DFT results

With rev-vdW-DF2//r2SCAN+rVV10, we obtain for the etch step I(g) → I (on its neighbour Ge), with the surface's Ge-Ge parted (the first reaction of I• near the Ge-Ge back bond of (*Ge)GeI3; once the site has reacted with 2 HI) on Ge(111) covered by 1 ML H (one per top Ge atom) (1.25 nm² cell) (remark: r2SCAN+rVV10 missed its lab check on barriers; a barrierless path may exist; another bond may react more easily; its electronic state is in doubt; semilocal DFT tends to lower or remove radicals' barriers; without the halogen atom's spin-orbit coupling) a saddle-point energy relative to the separated reactants of -0.78 eV.
With rev-vdW-DF2 on r2SCAN+rVV10 geometries, we obtain for the reaction Si-H + HCl → Si-Cl + H2 of one molecule with one Si-H bond in amorphous SiCN:H dielectric whose H atomic fraction is 21% (represented by Si₄₆N₃₂C₂₆H₂₈) (at one 1.49 Å bond picked for a low transition state, with the attacked Si bonded to 1 H and 3 C, and the leaving H to 1 Si) (remark: barely checked against measurements; the glass is a bond-switching model; this glass's gap and easiest reactions may be those of defects; probably about 0.2 eV too low, to judge by coupled cluster on molecules) an E_TS (vs. free gas + empty glass) of 0.70 eV and an activation barrier ΔE‡ referenced to the molecule's most stable precursor state at the bond of 0.89 eV.